Calculated properties

formula; space group; theory; formation enthalpy [eV atom⁻¹]
rubidium calcium tin telluride Rb₂CaSnTe₄; I-42m; r2SCAN meta-GGA; -1.09
Fe-Cu-Pd-Ni compound Fe₆Cu₃PdNi₂; P4/mmm; SevenNet-0 (machine-learned potential); 0.08
Au-Pd-In compound AuPd₂In₂; I4mm; DFT (PBEsol); -0.24
ScZrFeGe2; C2/m; r2SCAN+rVV10; -0.65